Computed values

Q: What does LAK on r²SCAN geometries give for an O atom (bonded to 2 Ga and 1 Zn; 3.56 Å from the defect) at interstitial H (charge -1; as H on metal; nearest metals Ga at 1.7 Å, Zn at 1.8 Å, Ga at 2.9 Å, Zn at 2.9 Å and Ga at 3.2 Å) in InGaZnO$_4$ (amorphous) (remark: such values missed their lab check; a learned potential made the glass; usually not the lowest form at this charge)?
A: The ¹⁷O C_Q is 4.14 MHz.